According to r2SCAN meta-GGA, CrMn<sub>3</sub> in P-4m2, No. 115 has an ε″ (interband, 0.5 eV) of 38, an ε″ (interband, 0.75 eV) of 46, an ε″ (interband, 1 eV) of 31, an ε″ (interband, 1.25 eV) of 24, an ε″ (interband, 1.5 eV) of 20 and an ε″ (interband, 2 eV) of 18. According to r2SCAN meta-GGA, RhPd<sub>2</sub>AgIn<sub>4</sub> in R-3m, No. 166 has an ε″ (interband, 3 eV) of 10 and an ε″ (interband, 5 eV) of 7.9. At the r2SCAN meta-GGA level, Al (aluminium) in R-3m, No. 166 shows an ε″ (interband, 0.5 eV) of 137, an ε″ (interband, 0.75 eV) of 114, an ε″ (interband, 1 eV) of 72, an ε″ (interband, 1.25 eV) of 79, an ε″ (interband, 1.5 eV) of 49 and an ε″ (interband, 2 eV) of 17. At the r2SCAN meta-GGA level, YNiP<sub>2</sub> in P4/nmm, No. 129 shows an ε″ (interband, 0.5 eV) of 104, an ε″ (interband, 0.75 eV) of 67, an ε″ (interband, 1 eV) of 40, an ε″ (interband, 1.25 eV) of 21, an ε″ (interband, 1.5 eV) of 14 and an ε″ (interband, 2 eV) of 14. According to r2SCAN meta-GGA, Ca<sub>5</sub>Pd<sub>3</sub> in I4/mcm, No. 140 has an ε″ (interband, 3 eV) of 5.9 and an ε″ (interband, 5 eV) of 3.1. According to r2SCAN meta-GGA, Pd2Pt2Cu3 in C2/m has an ε″ (interband, 3 eV) of 11 and an ε″ (interband, 5 eV) of 4.9. According to r2SCAN+rVV10, AuSb<sub>3</sub> in Cmmm, No. 65 has an ε″ (interband, 3 eV) of 4.6 and an ε″ (interband, 5 eV) of 2.6. At the r2SCAN meta-GGA level, Mg<sub>2</sub>Ti<sub>4</sub>CN in P-3m1, No. 164 shows an ε″ (interband, 3 eV) of 11 and an ε″ (interband, 5 eV) of 8.5. At the r2SCAN meta-GGA level, AgMnSeF<sub>2</sub> in P4/mmm, No. 123 shows an ε″ (interband, 3 eV) of 0.65 and an ε″ (interband, 5 eV) of 4.0. According to r2SCAN meta-GGA, MgAu<sub>6</sub>Zn<sub>5</sub> in Cmmm, No. 65 has an ε″ (interband, 0.5 eV) of 73, an ε″ (interband, 0.75 eV) of 24, an ε″ (interband, 1 eV) of 22, an ε″ (interband, 1.25 eV) of 14, an ε″ (interband, 1.5 eV) of 9.9 and an ε″ (interband, 2 eV) of 16. According to r2SCAN meta-GGA, Pd<sub>3</sub>ZnSb in P2<sub>1</sub>/m, No. 11 has an ε″ (interband, 0.5 eV) of 66, an ε″ (interband, 0.75 eV) of 35, an ε″ (interband, 1 eV) of 19, an ε″ (interband, 1.25 eV) of 18, an ε″ (interband, 1.5 eV) of 18 and an ε″ (interband, 2 eV) of 14. According to r2SCAN meta-GGA, CaAuCdIn in Cmc21 has an ε″ (interband, 0.5 eV) of 42, an ε″ (interband, 0.75 eV) of 36, an ε″ (interband, 1 eV) of 30, an ε″ (interband, 1.25 eV) of 29, an ε″ (interband, 1.5 eV) of 21 and an ε″ (interband, 2 eV) of 19. At the r2SCAN meta-GGA level, Ti2Rh3Zn in P4/mmm shows an ε″ (interband, 3 eV) of 25 and an ε″ (interband, 5 eV) of 12. According to r2SCAN meta-GGA, YPd<sub>4</sub>In<sub>8</sub> in I4/mmm, No. 139 has an ε″ (interband, 3 eV) of 14 and an ε″ (interband, 5 eV) of 7.7. At the r2SCAN+rVV10 level, AgInBi in F-43m, No. 216 shows an ε″ (interband, 0.5 eV) of 25, an ε″ (interband, 0.75 eV) of 26, an ε″ (interband, 1 eV) of 29, an ε″ (interband, 1.25 eV) of 51, an ε″ (interband, 1.5 eV) of 25 and an ε″ (interband, 2 eV) of 12. According to r2SCAN+rVV10, Pa<sub>6</sub>P<sub>2</sub>Te<sub>3</sub>S in C2/m, No. 12 has an ε″ (interband, 3 eV) of 7.8 and an ε″ (interband, 5 eV) of 9.5. According to r2SCAN meta-GGA, NbPd<sub>2</sub>Au in Pmmn, No. 59 has an ε″ (interband, 0.5 eV) of 19, an ε″ (interband, 0.75 eV) of 20, an ε″ (interband, 1 eV) of 24, an ε″ (interband, 1.25 eV) of 29, an ε″ (interband, 1.5 eV) of 33 and an ε″ (interband, 2 eV) of 29. According to r2SCAN meta-GGA, Zr<sub>2</sub>Cr<sub>4</sub>Si<sub>5</sub> in Ibam, No. 72 has an ε″ (interband, 3 eV) of 15 and an ε″ (interband, 5 eV) of 12. At the r2SCAN+rVV10 level, Ni2CuBi4 in Cmcm shows an ε″ (interband, 3 eV) of 17 and an ε″ (interband, 5 eV) of 8.9. According to r2SCAN meta-GGA, CaMgAgZn<sub>2</sub> in Imm2, No. 44 has an ε″ (interband, 0.5 eV) of 78, an ε″ (interband, 0.75 eV) of 32, an ε″ (interband, 1 eV) of 22, an ε″ (interband, 1.25 eV) of 21, an ε″ (interband, 1.5 eV) of 23 and an ε″ (interband, 2 eV) of 5.3. According to r2SCAN meta-GGA, BaAlSi in P63/mmc has an ε″ (interband, 3 eV) of 13 and an ε″ (interband, 5 eV) of 8.3. According to r2SCAN meta-GGA, ZrTi<sub>7</sub>N<sub>8</sub> in Fm-3m, No. 225 has an ε″ (interband, 3 eV) of 1.8 and an ε″ (interband, 5 eV) of 6.9. At the r2SCAN meta-GGA level, Cu<sub>3</sub>Ag<sub>5</sub> in P4mm, No. 99 shows an ε″ (interband, 0.5 eV) of 31, an ε″ (interband, 0.75 eV) of 14, an ε″ (interband, 1 eV) of 4.6, an ε″ (interband, 1.25 eV) of 2.0, an ε″ (interband, 1.5 eV) of 1.1 and an ε″ (interband, 2 eV) of 2.3. According to r2SCAN meta-GGA, CeCdSn2 in P4/mmm has an ε″ (interband, 3 eV) of 12 and an ε″ (interband, 5 eV) of 7.3. At the r2SCAN meta-GGA level, La<sub>4</sub>Rh<sub>2</sub>Zn<sub>5</sub> in P2/m, No. 10 shows an ε″ (interband, 0.5 eV) of 97, an ε″ (interband, 0.75 eV) of 62, an ε″ (interband, 1 eV) of 37, an ε″ (interband, 1.25 eV) of 28, an ε″ (interband, 1.5 eV) of 24 and an ε″ (interband, 2 eV) of 16. According to r2SCAN meta-GGA, Zr<sub>2</sub>AlSi<sub>2</sub> in C2/c, No. 15 has an ε″ (interband, 0.5 eV) of 64, an ε″ (interband, 0.75 eV) of 37, an ε″ (interband, 1 eV) of 33, an ε″ (interband, 1.25 eV) of 28, an ε″ (interband, 1.5 eV) of 24 and an ε″ (interband, 2 eV) of 18. According to r2SCAN meta-GGA, MgRu<sub>2</sub>Si in Fm-3m, No. 225 has an ε″ (interband, 3 eV) of 15 and an ε″ (interband, 5 eV) of 6.7. At the r2SCAN meta-GGA level, LaRh<sub>2</sub>Zn<sub>2</sub> in I4/mmm, No. 139 shows an ε″ (interband, 0.5 eV) of 16, an ε″ (interband, 0.75 eV) of 22, an ε″ (interband, 1 eV) of 27, an ε″ (interband, 1.25 eV) of 31, an ε″ (interband, 1.5 eV) of 26 and an ε″ (interband, 2 eV) of 22. At the r2SCAN meta-GGA level, Ca<sub>2</sub>PtGe in P2<sub>1</sub>/m, No. 11 shows an ε″ (interband, 3 eV) of 7.5 and an ε″ (interband, 5 eV) of 5.6. At the r2SCAN meta-GGA level, MgFeRh<sub>4</sub>Ga<sub>2</sub> in P4/mmm, No. 123 shows an ε″ (interband, 0.5 eV) of 20, an ε″ (interband, 0.75 eV) of 27, an ε″ (interband, 1 eV) of 23, an ε″ (interband, 1.25 eV) of 27, an ε″ (interband, 1.5 eV) of 25 and an ε″ (interband, 2 eV) of 25. According to r2SCAN meta-GGA, Y<sub>6</sub>P<sub>2</sub>Se<sub>3</sub>S in C2/m, No. 12 has an ε″ (interband, 3 eV) of 3.4 and an ε″ (interband, 5 eV) of 7.6. According to r2SCAN meta-GGA, Ni<sub>2</sub>CoGe in I4/mmm, No. 139 has an ε″ (interband, 3 eV) of 11 and an ε″ (interband, 5 eV) of 8.1.